Calculated properties

compound & case & method & remark & ΔE$_B$(S 2p3/2) relative to S bound to 2 H in H$_2$S(g) [eV] & initial-state term of ΔE$_B$(S 2p3/2) relative to S attached to 2 H in H$_2$S gas [eV] & final-state component ΔE$_{final}$ of the S 2p3/2 shift from S bonded to 2 H in H$_2$S gas [eV] \\
\hline
(111) face of silicon whose topmost atoms each carry a single hydrogen atom & S atom (in SH; bonded to H, and to Si of the surface) of reacted atomic S (turned into SH (with H from the slab, on Si)), coverage 0.87 per nm² & r2SCAN ΔSCF on r2SCAN+rVV10 geometries & not checked against measurements; other products may be lower & -2.95 & -0.04 & -2.91 \\